compound & symmetry & case & theory & result \\
\hline
InGaO3 & R3c & +1.6% biaxial strain in the (0001) plane, other dimensions held & r2SCAN & strain-induced change in total energy 8.655 meV per atom; average in-plane stress (σ_xx + σ_yy)/2 (tensile > 0) 7.601 GPa \\
HgZnTe2 & P3m1, no. 156 & under biaxial strain of +1.5% in the (0001) plane, other dimensions fixed & PET-OMAD-S (machine-learned potential) & strain-induced change in total energy 4.139 meV per atom; average in-plane stress (σ_xx + σ_yy)/2 (tensile > 0) 1.372 GPa \\
ScPb2NbO6 & Pmm2, no. 25 & +1.6% [010] uniaxial strain, lateral dimensions fixed & PBEsol & strain-induced change in total energy 2.095 meV per atom; uniaxial tensile stress (negative in compression) 3.449 GPa \\
Ta2Nb2C3Si & R3m & +1.5% uniaxial strain along [0001], other dimensions held & MACE-MPA-0 (machine-learned potential) & strain-induced change in total energy 2.711 meV per atom; uniaxial tensile stress (negative in compression) 4.600 GPa \\
gamma-GaSe & - & under biaxial strain of +1.5% in the (0001) plane, other dimensions fixed & PBE+D3(BJ) & strain-induced change in total energy 3.467 meV per atom; average in-plane stress (σ_xx + σ_yy)/2 (tensile > 0) 1.656 GPa \\
SnSSe & - & freestanding sheet, biaxial in-plane strain ε = -1.2% & PET-MAD-S 1.6+D3(BJ) (machine-learned potential) & strain-induced change in total energy 3.441 meV per atom; average in-plane stress σ_2D (+ tensile, − compressive) -1.166 N/m \\
InGaAs2 & P3m1, no. 156 & biaxially strained by +0.75% in the (11-20) plane & PET-MAD-S 1.6 (machine-learned potential) & strain-induced change in total energy 1.081 meV per atom; average in-plane stress (σ_xx + σ_yy)/2 (tensile > 0) 0.897 GPa \\
Ga4PAs3 & R3m, no. 160 & -1.5% uniaxial strain parallel to [0001] & PET-OMAD-S (machine-learned potential) & strain-induced change in total energy 1.863 meV per atom; uniaxial tensile stress (negative in compression) -1.829 GPa \\